Calculated properties

ωB97M-V/SMD//B3LYP-D4 gives the second intermediate in the aqueous cleavage of the Ge-Sn bond of GeF3-SnH3 (a cluster model of GeSn) by F⁻ (3 further explicit waters, etchant at 1 mol/L, associative path; at this point: adduct) a Ge–Sn(leaving group) Wiberg bond index of 0.86, a q_IAO(central Ge) of 1.41 e, an IAO-derived partial atomic charge on the Sn being displaced of 0.48 e and a new-bond Ge–O Wiberg index of 0.29.
ωB97M-V/SMD//B3LYP-D4 predicts that the first intermediate in the aqueous oxidation of the Ge-Sn bond of GeF3-SnH3 (a cluster model of GeSn) by H2O2 (3 further explicit waters, etchant at 1 mol/L, multistep oxidation; at this point: with the bond whole) has a Ge–Sn(leaving group) Wiberg bond index of 0.51, a q_IAO(central Ge) of 1.20 e and an IAO-derived partial atomic charge on the Sn being displaced of 0.84 e.
ωB97M-V/SMD//B3LYP-D4 gives the first intermediate in the aqueous cleavage of the Ge-Sn bond of Ge(OH)3-SnH3 (a cluster model of GeSn) by water (3 further explicit waters, in pure water, associative path; at this point: adduct) a Ge–Sn(leaving group) Wiberg bond index of 0.87, a q_IAO(central Ge) of 1.26 e and an IAO-derived partial atomic charge on the Sn being displaced of 0.51 e.
ωB97M-V/SMD//B3LYP-D4 predicts that the first intermediate in the aqueous cleavage of the Ge-Sn bond of GeF3-SnH3 (a cluster model of GeSn) by F⁻ (3 further explicit waters, etchant at 1 mol/L, associative path; at this point: adduct) has a Ge–Sn(leaving group) Wiberg bond index of 0.86, a q_IAO(central Ge) of 1.39 e and an IAO-derived partial atomic charge on the Sn being displaced of 0.57 e.
ωB97M-V/SMD//B3LYP-D4 gives the second transition state in the aqueous oxidation of the Ge-Sn bond of Ge(OH)3-SnH3 (a cluster model of GeSn) by H2O2 (3 further explicit waters, etchant at 1 mol/L, multistep oxidation; at this point: Sn-O forms, Ge-Sn breaks, O-O breaks and 2 H transfers) (remark: probably too high, as this functional overestimates saddles with a long O-O bond) a Ge–Sn(leaving group) Wiberg bond index of 0.58, a q_IAO(central Ge) of 1.36 e and an IAO-derived partial atomic charge on the Sn being displaced of 0.64 e.